| Formula | Symmetry | Theory | Net magnetic moment [μB/atom] |
|---|---|---|---|
| Cu2Ni2Co | No. 160 | DFT-PBE | 0.45 |
| Mn2KAs2O8 | No. 148 | PBE+U | 0.69 |